K2TlBr3 (potassium thallium bromide) in #71 was studied in BLYP, where its computed bandgap equals 3.71 eV.
Within HSE06, Na2H4InO4Cl in #129 is found to have a computed bandgap of 5.19 eV.
Within HSE06, ordered Hf0.8Zr0.2Co in #123 is found to have a computed bandgap of 0.00 eV.
Within LDA, the (110) surface of Tl5BiSe4 in C2/m (8.3 Å film) is found to have a computed bandgap of 1.47 eV.
Within PBEsol, a (100)-oriented surface of Sc4Ga2O (scandium gallium oxide) in #139 (10.4 Å film) is found to have a computed bandgap of 0.00 eV.
A (11-20)-oriented surface of SrIn2SnO6 (strontium indium tin oxide) in #148 (5.5 Å film) was studied in HISS+SOC, where its computed bandgap equals 4.08 eV.
intermetallic Au6Ag2Zn3 (100) in #12 (13.9 Å film) was studied in r2SCAN+SOC, where its computed bandgap equals 0.00 eV.
Within HSE06, the (11-20) surface of BaIrIn2 in R3m (4.7 Å film) is found to have a computed bandgap of 0.00 eV.
intermetallic NiCu3Al in #160 was studied in MS1, where its computed bandgap equals 0.00 eV.
delafossite cuprous aluminate in #166 was studied in HSE06, where its computed bandgap equals 3.48 eV.
A sheet of In7GaSe5S3 in Pm (1 layer) was studied in r2SCAN+D3(BJ), where its computed bandgap equals 2.07 eV.
Within HSE06, ordered Mo0.5W0.5O3 in #2 is found to have a computed bandgap of 2.75 eV.
Within LDA, SnZrSSe3 in #6 is found to have a computed bandgap of 0.55 eV.
Hf4C3N (110) in #123 (9.2 Å film) was studied in PBEsol, where its computed bandgap equals 0.00 eV.
Within HSEsol+SOC, intermetallic NbW2Mo (110) in #225 (4.5 Å film) is found to have a computed bandgap of 0.00 eV.
Within HSE06, intermetallic Pt5Zn4Ga (110) in #123 (8.0 Å film) is found to have a computed bandgap of 0.00 eV.
The (001) surface of LaRhSn2 in Cmcm (4.6 Å film) was studied in r2SCAN+SOC, where its computed bandgap equals 0.00 eV.
Within HSE06, Y3La3P2As4 in #5 is found to have a computed bandgap of 0.00 eV.
A (10-10)-oriented surface of TiCrAs (titanium chromium arsenide) in #189 (17.0 Å film) was studied in r2SCAN (remark: doubtful), where its computed bandgap equals 0.00 eV.
intermetallic FePt2Au (110) in #123 (3.9 Å film) was studied in v2-sregTM, where its computed bandgap equals 0.00 eV.
PtK2IBr3 in #38 was studied in TPSS, where its computed bandgap equals 1.42 eV.
α-boron (10-11) in #166 (8.0 Å film) was studied in PBEsol, where its computed bandgap equals 0.00 eV. Experiment gives bulk B (β, R-3m) a band gap of 1.5 eV (300 K).
Within HSE06, a (100)-oriented surface of Zr2FeSi2 (zirconium iron silicide) in #127 (12.3 Å film) is found to have a computed bandgap of 0.00 eV.
A sheet of InAlSe3 in R3m (2 layers) was studied in LDA, where its computed bandgap equals 0.00 eV.
intermetallic V9W (010) in #11 (4.2 Å film) was studied in HSE06, where its computed bandgap equals 0.00 eV.
Within r2SCAN, intermetallic Ta2NbRu2Cu (110) in #99 (8.5 Å film) is found to have a computed bandgap of 0.00 eV.
Within HSE06, intermetallic InAu3Sn3 in #148 is found to have a computed bandgap of 0.00 eV.
A (010) slab of calcium zirconate (CaZrO3) (about 10 Å thick (on the ordered crystal's own axes), with Mg for the outermost Ca) was studied in PBEsol, where its computed bandgap equals 2.89 eV.
Within r2SCAN, a (11-20)-oriented surface of Ir3Si2 (iridium silicide) in #164 (7.9 Å film) is found to have a computed bandgap of 0.00 eV.
Within HSE06, ordered Sr0.8Ca0.2O (001) in #87 (7.6 Å film) is found to have a computed bandgap of 3.56 eV.
Within HLE16, ordered IrAsTe0.5Se0.5 in #4 is found to have a computed bandgap of 0.52 eV.
A (311)-oriented surface of Pd2P (palladium phosphide) in #225 (8.5 Å film) was studied in rev-vdW-DF2, where its computed bandgap equals 0.00 eV.